{"formula": "rhombohedral Mg2Hg3OTe4", "sg": "#160", "xc": "SCAN", "computed band-gap energy [eV]": 0.00}
{"formula": "trigonal Ga5AlN2Sb4", "sg": "#156", "xc": "LDA", "computed band-gap energy [eV]": 0.00}